Calculated properties

bare W(110) versus amorphous Si3N4 with 4.3 NH2 and 4.3 NH per nm², initial uptake of tris(dimethylamino)silane after the inhibitor (dimethylamino)trimethylsilane (100 Pa; a full layer wherever it stays), precursor at 10 Pa / transition-state theory on r2SCAN+rVV10 (no better than guessing on published processes) (remark: this method missed its lab check on sticking probabilities; first steps on ideal surfaces, not a film's selectivity; one patch of a glass that a learned potential made; the limits are for a further step that takes 1 s or no time; the reference surface relaxed to a lower form; the slab has a lower form; this approach missed its lab check on selectivity; uptake on W(110) may be too high) / minimum log10 ratio of the uptake rate on W(110) to that on Si₃N₄ at 150 °C: -15.2 / minimum log10 ratio of the uptake rate on W(110) to that on Si₃N₄ at 250 °C: -15.1 / minimum log10 ratio of the uptake rate on W(110) to that on Si₃N₄ at 350 °C: -15.0 / log10(uptake rate on W(110) / uptake rate on Si₃N₄) at 150 °C, upper limit: -3.9 / log10(uptake rate on W(110) / uptake rate on Si₃N₄) at 250 °C, upper limit: -3.4 / log10(uptake rate on W(110) / uptake rate on Si₃N₄) at 350 °C, upper limit: -3.1